First-principles data

Formula & Symmetry & Theory & Result \\
\hline
CoCu$_{3}$O$_{6}$ & Cmmm & r2SCAN+U & average volume of copper atoms by Bader partitioning 8.3 Å^3; average volume of cobalt atoms by Bader partitioning 8.5 Å^3; average volume of oxygen atoms by Bader partitioning 10.7 Å^3 \\
Ag$_{5}$CuSc$_{6}$ & Immm & r²SCAN & average volume of scandium atoms by Bader partitioning 12.1 Å^3; average volume of copper atoms by Bader partitioning 24.2 Å^3; average volume of silver atoms by Bader partitioning 27.3 Å^3 \\
Co(HSeO$_{3}$)$_{2}$·2H$_{2}$O & P2$_{1}$/c & r2SCAN+U+rVV10 & average volume of cobalt atoms by Bader partitioning 9.3 Å^3; average volume of hydrogen atoms by Bader partitioning 1.7 Å^3; average volume of selenium atoms by Bader partitioning 15.1 Å^3; average volume of oxygen atoms by Bader partitioning 15.3 Å^3 \\
ordered Hf$_{0.0625}$Zr$_{0.875}$Ti$_{0.0625}$ & Amm2 & r²SCAN & average volume of hafnium atoms by Bader partitioning 24.1 Å^3; average volume of zirconium atoms by Bader partitioning 23.0 Å^3; average volume of titanium atoms by Bader partitioning 21.1 Å^3 \\
BaCaAu2 & P63/mmc & r²SCAN & average volume of barium atoms by Bader partitioning 30.8 Å^3; average volume of calcium atoms by Bader partitioning 17.2 Å^3; average volume of gold atoms by Bader partitioning 36.3 Å^3 \\
C$_{6}$H$_{12}$O$_{4}$ & P2/c & r2SCAN+rVV10 & average volume of carbon atoms by Bader partitioning 8.3 Å^3; average volume of hydrogen atoms by Bader partitioning 6.2 Å^3; average volume of oxygen atoms by Bader partitioning 11.9 Å^3 \\
SbXeF$_{7}$ & P2$_{1}$/c & r2SCAN+rVV10 & average volume of antimony atoms by Bader partitioning 8.3 Å^3; average volume of xenon atoms by Bader partitioning 30.7 Å^3; average volume of fluorine atoms by Bader partitioning 15.8 Å^3 \\
Li$_{5}$SbS$_{4}$ & Immm & r²SCAN & average volume of lithium atoms by Bader partitioning 3.8 Å^3; average volume of antimony atoms by Bader partitioning 19.7 Å^3; average volume of sulfur atoms by Bader partitioning 36.7 Å^3 \\
CuGdRaSe₃ & Cmcm & r2SCAN+rVV10 & average volume of radium atoms by Bader partitioning 30.3 Å^3; average volume of gadolinium atoms by Bader partitioning 17.0 Å^3; average volume of copper atoms by Bader partitioning 14.8 Å^3; average volume of selenium atoms by Bader partitioning 32.7 Å^3 \\
Fr$_{4}$P$_{2}$S$_{6}$ & C2/m & r2SCAN+rVV10 & average volume of francium atoms by Bader partitioning 44.1 Å^3; average volume of phosphorus atoms by Bader partitioning 11.4 Å^3; average volume of sulfur atoms by Bader partitioning 35.7 Å^3 \\
Cu$_{4}$MgSr$_{2}$Ge$_{3}$ & P-4m2 & r²SCAN & average volume of strontium atoms by Bader partitioning 18.2 Å^3; average volume of magnesium atoms by Bader partitioning 7.2 Å^3; average volume of copper atoms by Bader partitioning 18.7 Å^3; average volume of germanium atoms by Bader partitioning 23.4 Å^3 \\
TaFeSe$_{2}$ & P2$_{1}$/c & r2SCAN+rVV10 & average volume of iron atoms by Bader partitioning 11.6 Å^3; average volume of tantalum atoms by Bader partitioning 14.2 Å^3; average volume of selenium atoms by Bader partitioning 27.2 Å^3 \\
RhBa$_{2}$SbO$_{6}$ & Fm-3m & r²SCAN & average volume of barium atoms by Bader partitioning 20.9 Å^3; average volume of rhodium atoms by Bader partitioning 11.8 Å^3; average volume of antimony atoms by Bader partitioning 8.6 Å^3; average volume of oxygen atoms by Bader partitioning 12.0 Å^3 \\
Y$_{8}$GeSi$_{3}$Te$_{4}$ & R-3m & r2SCAN+rVV10 & average volume of yttrium atoms by Bader partitioning 16.5 Å^3; average volume of germanium atoms by Bader partitioning 35.5 Å^3; average volume of silicon atoms by Bader partitioning 35.5 Å^3; average volume of tellurium atoms by Bader partitioning 40.6 Å^3 \\
UMnBaO$_{6}$ & P312 & r2SCAN+U & average volume of barium atoms by Bader partitioning 26.1 Å^3; average volume of manganese atoms by Bader partitioning 6.8 Å^3; average volume of uranium atoms by Bader partitioning 14.7 Å^3; average volume of oxygen atoms by Bader partitioning 15.7 Å^3 \\
ErHP$_{4}$O$_{12}$ & P2$_{1}$/c & r²SCAN & average volume of erbium atoms by Bader partitioning 12.7 Å^3; average volume of hydrogen atoms by Bader partitioning 1.4 Å^3; average volume of phosphorus atoms by Bader partitioning 2.9 Å^3; average volume of oxygen atoms by Bader partitioning 16.7 Å^3 \\
AlCuHf & Imm2 & r²SCAN & average volume of hafnium atoms by Bader partitioning 15.4 Å^3; average volume of copper atoms by Bader partitioning 20.4 Å^3; average volume of aluminum atoms by Bader partitioning 13.0 Å^3 \\
Fe$_{2}$CaAs$_{2}$ & I4/mmm & r²SCAN & average volume of calcium atoms by Bader partitioning 14.4 Å^3; average volume of iron atoms by Bader partitioning 12.9 Å^3; average volume of arsenic atoms by Bader partitioning 26.3 Å^3 \\
C14 HfAl2 & P63/mmc & r²SCAN & average volume of hafnium atoms by Bader partitioning 17.5 Å^3; average volume of aluminum atoms by Bader partitioning 16.9 Å^3 \\
PdRuLa$_{4}$ & C2/c & r²SCAN & average volume of lanthanum atoms by Bader partitioning 30.7 Å^3; average volume of ruthenium atoms by Bader partitioning 32.9 Å^3; average volume of palladium atoms by Bader partitioning 34.3 Å^3 \\
Au$_{6}$Zr$_{2}$Sc & C2/m & r²SCAN & average volume of scandium atoms by Bader partitioning 10.3 Å^3; average volume of zirconium atoms by Bader partitioning 13.4 Å^3; average volume of gold atoms by Bader partitioning 22.0 Å^3 \\
GaLi$_{3}$Rb$_{2}$S$_{4}$ & Ibam & r²SCAN & average volume of rubidium atoms by Bader partitioning 28.0 Å^3; average volume of lithium atoms by Bader partitioning 3.5 Å^3; average volume of gallium atoms by Bader partitioning 12.4 Å^3; average volume of sulfur atoms by Bader partitioning 35.8 Å^3 \\
AgCa$_{2}$Si$_{3}$ & Fmmm & r²SCAN & average volume of calcium atoms by Bader partitioning 14.3 Å^3; average volume of silver atoms by Bader partitioning 25.9 Å^3; average volume of silicon atoms by Bader partitioning 24.8 Å^3 \\
Sr2ScPt4Zn3 & P-4m2 & r²SCAN & average volume of strontium atoms by Bader partitioning 18.1 Å^3; average volume of scandium atoms by Bader partitioning 11.6 Å^3; average volume of platinum atoms by Bader partitioning 27.2 Å^3; average volume of zinc atoms by Bader partitioning 15.0 Å^3 \\
Heusler MnRu$_{2}$Ge & - & r²SCAN & average volume of ruthenium atoms by Bader partitioning 15.6 Å^3; average volume of manganese atoms by Bader partitioning 9.6 Å^3; average volume of germanium atoms by Bader partitioning 12.4 Å^3 \\
Ba3CuZn3 & C2/m & r²SCAN & average volume of barium atoms by Bader partitioning 32.9 Å^3; average volume of copper atoms by Bader partitioning 22.9 Å^3; average volume of zinc atoms by Bader partitioning 31.3 Å^3 \\
CoMn2(PO4)3 & P-1 & r2SCAN+U & average volume of cobalt atoms by Bader partitioning 10.8 Å^3; average volume of manganese atoms by Bader partitioning 7.1 Å^3; average volume of phosphorus atoms by Bader partitioning 2.8 Å^3; average volume of oxygen atoms by Bader partitioning 14.7 Å^3 \\
Mn$_{3}$Ta & P3m1 & r²SCAN & average volume of tantalum atoms by Bader partitioning 16.4 Å^3; average volume of manganese atoms by Bader partitioning 13.2 Å^3 \\
Sn$_{3}$YLa$_{5}$ & P6$_{3}$/mcm & r²SCAN & average volume of lanthanum atoms by Bader partitioning 27.5 Å^3; average volume of yttrium atoms by Bader partitioning 23.1 Å^3; average volume of tin atoms by Bader partitioning 42.3 Å^3 \\
Cu$_{2}$KH$_{3}$P$_{2}$O$_{8}$F$_{2}$ & C2/m & r2SCAN+U & average volume of potassium atoms by Bader partitioning 18.9 Å^3; average volume of copper atoms by Bader partitioning 9.2 Å^3; average volume of hydrogen atoms by Bader partitioning 2.0 Å^3; average volume of phosphorus atoms by Bader partitioning 2.9 Å^3; average volume of oxygen atoms by Bader partitioning 14.7 Å^3; average volume of fluorine atoms by Bader partitioning 15.9 Å^3 \\
ordered Sr$_{0.25}$Ca$_{0.75}$Mg$_{2}$ & R3m & r²SCAN & average volume of strontium atoms by Bader partitioning 23.9 Å^3; average volume of calcium atoms by Bader partitioning 18.5 Å^3; average volume of magnesium atoms by Bader partitioning 33.7 Å^3 \\
Ga$_{4}$RuCo$_{3}$ & Pmmm & r²SCAN & average volume of cobalt atoms by Bader partitioning 12.1 Å^3; average volume of ruthenium atoms by Bader partitioning 16.1 Å^3; average volume of gallium atoms by Bader partitioning 11.3 Å^3 \\